First-principles data

crystal, symmetry, system, method, remark, result
unsupported (001) nanosheet of 6 cation layers taken from the θ polymorph of Al2O3 (C2/m), -, "Miller indices referred to a 11.8 × 2.9 × 5.6 Å cell, 2×1 surface cell, 1 NH3 adsorbed per 34 Å² cell on each surface", r2SCAN on r2SCAN+rVV10 geometries, not checked against measurements; sensitive to the arrangement of H, magnitude of the difference between its faces' vacuum levels 0.00 eV
a-In–Ga–Zn–O with cation ratio In:Ga:Zn = 2:3:1, -, "Ga atom (bonded to 4 O; 3.98 Å from the defect) at interstitial H (charge -1; as H on metal; nearest metals Ga at 1.8 Å, In at 2.0 Å, Ga at 2.8 Å, Ga at 3.0 Å and Ga at 3.2 Å)", HSE06 on r2SCAN geometries, such values missed their lab check; a learned potential made the glass; usually not the lowest form at this charge, quadrupole coupling C_Q of ⁷¹Ga -29.8 MHz
a-In–Ga–Zn–O with cation ratio In:Ga:Zn = 2:1:1, -, "O vacancy (charge +1; the missing O was bonded to 1 Ga and 2 Zn; nearest metals Ga at 1.8 Å, Zn at 2.0 Å, Zn at 2.8 Å, Zn at 3.0 Å and Zn at 3.3 Å)", LAK on r2SCAN geometries, not checked against measurements; a learned potential made the glass; this form is never the stable one in HSE06, "standard deviation of the whole ESR pattern from In, Ga and H hyperfine splittings 92.5 mT; standard deviation of the whole ESR pattern from In, Ga and H hyperfine splittings (without the nucleus that adds most) 8.4 mT; participation ratio of the spin (as a share of a cell of about 170 atoms) 0.033"
adsorbed CH3O on the (321) surface of molybdenum, -, lateral cell area: 1.11 nm², optB88-vdW//rev-vdW-DF2, "the surface itself rearranges; at best metastable in rev-vdW-DF2; a forced packing, past saturation", "mean formation energy per adsorbate (14.4 per nm², against CH4(g), H2O(g) and H2(g)) 0.55 eV"
low quartz (silicon dioxide), -, "fluorine–carbon defect pair (F_{i}–C_{O}), charge -1, atom: C with 1 F at 1.46 Å and 2 Si at 1.74 Å, part of the defect", r²SCAN, -, Bader charge of C (ground state) -1.45 e
"Hf0.5Zr0.5O2:Ti (Pca2₁, Ti on 6.25% of cation sites)", -, "(111) thin film, in-plane biaxial strain -2%, one Hf15Zr15Ti2O64 quasirandom supercell, homogeneous ferroelectric switching with the path passing through the tetragonal polymorph", r²SCAN, not checked against measurements, "switching barrier 42.3 meV per formula unit; energy of the reversed state relative to the start, with the dopants left in place -0.9 meV per formula unit; spontaneous polarization (half the charge switched along c) 55.6 μC/cm²"
Ta(CH2) adsorbed on the (110) facet of Al3Ta with Al as the terminating layer, -, -, rev-vdW-DF2, -, shortest bond from adsorbate Ta to surface Ta 2.59 Å; shortest bond from adsorbate Ta to surface Al 2.68 Å; shortest bond from adsorbate C to surface Al 2.19 Å; Ta-C bond length within the adsorbate 2.04 Å; longest C-H bond length within the adsorbate 1.12 Å
bimolecular gas-phase exchange Nb(CH3)3Cl2 + AlH3 → NbH(CH3)2Cl2 + AlH2(CH3), -, -, CCSD(T)//ωB97X-D3(BJ), not checked against measurements, reaction enthalpy at 298 K -8.4 kJ/mol
gas-phase dissociative ionization e⁻ + Al(vinyl)Cl2 → AlCl2⁺ + C2H3 + 2 e⁻, -, -, CCSD(T)//ωB97X-D3(BJ), not checked against measurements, thermochemical threshold energy at 0 K 11.77 eV
2H-MoSe2 (P63/mmc) with P on 6.25% of the Se sites (2.0×10²¹ cm⁻³), -, "bulk layered crystal, periodic array of neutral dopants, at the undoped r2SCAN+rVV10 lattice, no spin-orbit coupling", LAK on r2SCAN+rVV10 geometries, not checked against measurements, Fermi level below the valence band edge (undoped host with as many holes in rigid bands) 0.464 eV; density of states at the Fermi level (undoped host with as many holes in rigid bands) 1.3e+22 per eV per cm³
SiH2F2* → SiH2F* + F* on the Si-terminated (10-11) surface of hexagonal MoSi2, -, -, rev-vdW-DF2, not checked against measurements; the surface itself rearranges; a pose with a barely broken bond is lower, reaction energy (each species adsorbed separately) -0.35 eV
surface step CH3OH* + F* → CH3O* + HF* on the (110) face of tungsten, -, -, harmonic transition-state theory on rev-vdW-DF2, this method missed its lab check on barriers, "log10 of the backward rate constant in s⁻¹ (300 °C, per site at unit coverages) 9.9"
reaction Rh(EtCp)(CO)2(g) + 41/2 H2O2(g) → Rh(s) + 9 CO2(g) + 25 H2O(g), -, -, r2SCAN+rVV10//rev-vdW-DF2, "this method missed its lab check, putting depositions too far uphill", electronic reaction energy -66.19 eV; reaction free energy with each gas at 1 bar (200 °C) -74.43 eV; reaction free energy with each gas at 1 bar (300 °C) -76.06 eV; reaction free energy with each gas at 1 bar (400 °C) -77.65 eV
gas-phase SiH3⁺ formation via e⁻ + Sn(SiH3)4 → Sn(SiH3)3 + SiH3⁺ + 2e⁻, -, -, PBE0-D3(BJ)//ωB97X-D3(BJ), not checked against measurements, thermochemical threshold energy at 0 K 10.91 eV
Ca2Ni12As7, P-6, r2SCAN structure, r2SCAN + spin-orbit coupling + Boltzmann transport with a constant mean free path, the same calculation in r2SCAN missed its lab check; the mean Hall coefficient's sign depends on the scattering that is assumed; so anisotropic that a polycrystal's value can lie far from the mean, ordinary weak-field Hall coefficient at 295 K (negative if electron-like) (field along a) 0.105 ×10⁻¹⁰ m³/C; ordinary weak-field Hall coefficient at 295 K (negative if electron-like) (field along c) -1.74 ×10⁻¹⁰ m³/C; ordinary weak-field Hall coefficient at 295 K (negative if electron-like) (averaged over directions) -0.511 ×10⁻¹⁰ m³/C
a Si dangling bond (backed by two Si and one O) near the interface of Al2O3 on Si(001), -, "0.6 Å into the Si from interface 2, the lower (001) face of Si against Al2O3", HSE06, one site in one model; this method failed its lab check; includes rebonding, mass-weighted displacement ΔQ between the charge states (0/-1) 8.2 amu^½ Å